First-principles data

at 1064 nm, LDA carried to HSE06's gap by Miller's rule gives Rb2KSiHS3 (Cm) (wavelength: 1064) a maximum phase-matched effective nonlinear coefficient at 1064 nm of 2.71 pm/V, a phase-matched figure of merit d_eff²/n³ at 1064 nm of 1.191 pm²/V², a powder SHG coefficient at 1064 nm of 2.25 pm/V and a largest nonlinear optical coefficient d at 1064 nm with all waves polarised in the same direction of 3.37 pm/V.